Task: estimate the DFT-PBEsol result for HfCoIr2Si4 (Pm).
Answer: volume per atom 14.2 Å³ per atom

Q: What does DFT-PBEsol give for ThPt5 (P6/mmm)?
A: The volume per atom is 18.1 Å³ per atom.